Computed values

Compound	Space group	experiment	Theory	Remark	Formation energy [eV per atom]
LuPt3B	P4mm	-	BEEF-vdW	-	-0.9
ordered Ga0.8Al0.2P	I-4m2	-	PET-OMAD-S (machine-learned potential)	-	-0.4
lanthanum indate	P6_3/mmc	-	GAM	doubtful: it includes the strain energy of another functional's geometry	-2.3
LiHgI3	C2/m	-	rVV10	-	-0.9
palladium tetrafluoride	I4_1md	-	r2SCAN+SOC	-	-1.4
zinc pyrophosphate	C2/c	formation enthalpy = -600 kcal/mol, or -2.365 eV/atom (single crystal, 298.15 K)	DFT-PBEsol	-	-2.0
VCdI4	C2/m	-	DFT-r2SCAN	doubtful: it includes the strain energy of another functional's geometry	-0.9
MgIn2TiO6	R3	-	DFT-PBEsol	-	-2.3